With HSE06, we obtain for Ru_{In} in bixbyite diindium trioxide in Ia-3 (charge +2, spin 3/2, on the In site with 6 O at a mean 2.18 Å, about S6 symmetry) an integrated spin density summed over all In sites of 0.06 electrons, an integrated spin density summed over all O sites of 0.74 electrons and an integrated spin density summed over all Ru sites of 2.20 electrons.